Computed values

We ran r2SCAN meta-GGA on RbLi2F3 (I4/mmm) and found that its density is 3.57 g/cc, its decomposition energy ΔE_d (compound minus competing phases) is 17 meV/atom and its energy of cohesion is 4.14 eV atom⁻¹.